Computed values

Ca6S5 (C2/m)
functional: PBEsol
remark: without LO-TO splitting
maximum zone-center phonon frequency (no LO-TO splitting): 264 cm^-1

Na4AuCoO5 (Cmcm), neutral Au vacancy (VAu), 44-atom cell
functional: HSE06
calculated energy gap between occupied and unoccupied states: 0.316 eV
M_tot per cell: 15 Bohr magnetons
maximum spin magnetic moment on a single atom: 2.936 Bohr magnetons

PdNiP, slab model of the (100) surface, about 14 Å thick (on the ordered crystal's own axes), with Pt for the outermost Ni
functional: r2SCAN
electron work function: 5.30 eV

MnFeCoNi (P3m1)
functional: PBEsol
density of states N(E) averaged over approximately EF ± 0.2 eV: 1.253 states/eV per atom
average Fermi velocity: 2.538 10⁵ m/s
spin polarization P close to the Fermi level: -21.55 %
GH: 133.3 GPa
Hill Young's modulus EH: 342.3 GPa
elastic constant C11: 462.8 GPa
expt.: MnFeCoNi (Fm-3m): shear modulus = 77 GPa (polycrystal)

HfNiP (Pnma), Nb substituting for Hf, 1 in 8
functional: optB88-vdW
remark: doubtful: it includes the strain energy of another functional's geometry
substitutional energy: 0.68 eV

YLuInSc3Pd6 (Imm2)
functional: HSE06
density of states N(E) averaged over approximately EF ± 0.4 eV: 0.458 states/eV per atom

Y5Pt2Ag (I4/mcm), neutral Pt vacancy (VPt), 32-atom cell
functional: r2SCAN
density of states N(E) averaged over approximately EF ± 0.4 eV: 1.014 states/eV per atom

HfRh2Ag (P4/mmm), neutral Hf-on-Ag antisite, 32-atom cell
functional: HISS
remark: doubtful
density of states N(E) averaged over approximately EF ± 0.4 eV: 0.262 states/eV per atom

Nb4InC2P (P-6m2), (11-20) facet, 6.4 Å film
functional: PBEsol
calculated electronic band gap: 0.00 eV

CaCuP2, slab model of the (100) surface, about 10 Å thick (on the ordered crystal's own axes), with La for the outermost Ca
functional: HSE06
magnetic moment per atom: 0.03 μB/atom

LaPbSbO6 (P312), (11-20) facet, 10.9 Å film
functional: HISS
calculated electronic band gap: 3.93 eV

InAl3As2Sb2 (P3m1), (11-20) facet, 4.2 Å film
functional: r2SCAN
EA: 3.68 eV

La8Sn5P (I-4), Sb substitutional on Sn (SbSn) (site 1 of 2), 1 in 10
functional: PET-OMAD-S (machine-learned potential)
substitutional energy: -0.84 eV

YSc2Zn (P4/mmm), Ni substitutional on Zn (NiZn), 1 in 8
functional: LDA
density of states N(E) averaged over approximately EF ± 0.4 eV: 1.341 states/eV per atom

Ba2AuAg3Sn4 (P-4m2), neutral Ag vacancy (5-fold site), 30-atom cell, from the pure elements
functional: SCAN+rVV10
remark: doubtful: it includes the strain energy of another functional's geometry
formation enthalpy: 0.86 eV

Rb2Li2PbO4 (C2/m)
functional: PBEsol
polycrystalline shear wave velocity: 2.343 km s⁻¹
elastic-constant Debye temperature TD: 320.1 K

KPbF2Br (Cmcm), (100) facet, 8.9 Å film
functional: HISS
IP: 7.33 eV

CoCrP2 (Pmc21)
functional: r2SCAN
unit cell dimension a: 3.152 Å
unit-cell parameter b: 5.807 Å
unit-cell parameter c: 5.206 Å
crystal density: 6.026 g cm⁻³
⟨dNN⟩: 2.254 Å
minimum interatomic distance: 2.225 Å

SnF3 (Fm-3m), Al substituting for Sn (site 2 of 2), 1 in 8
functional: LDA
calculated energy gap between occupied and unoccupied states: 0.000 eV

Cu2ZnSiS2Te2 (C2), Br substitutional on S (BrS), 1 in 8
functional: LDA
calculated maximum bandgap in the neighbourhood of the Fermi energy: 0.259 eV
calculated energy gap between occupied and unoccupied states: 0.000 eV

MgCdSc3Ag (I4/mmm)
functional: r2SCAN
density of states N(E) averaged over approximately EF ± 0.4 eV: 0.871 states/eV per atom
GH: 38.47 GPa
Hill Young's modulus EH: 97.35 GPa
energy of mixing ΔE_mix (reference states: Mg2Sc3Ag and Cd2Sc3Ag, both in space group P4/mmm): -6.616 meV atom⁻¹
Poisson's ratio νH in the Hill approximation: 0.265
speed of sound (longitudinal, polycrystalline): 4.965 km s⁻¹

TlFeSe2 (C2/m), (100) facet, 15.4 Å film
functional: PBEsol
remark: not the ground state; doubtful
density of states N(E) averaged over approximately EF ± 0.2 eV: 0.633 states/eV per atom

AmP (Fm-3m), (110) facet, 10.0 Å film
functional: PBEsol+SOC
electron work function: 3.25 eV

In4ClI3 (Cmmm)
functional: r2SCAN
unit cell dimension a: 9.581 Å
unit-cell parameter b: 13.67 Å
unit-cell parameter c: 4.872 Å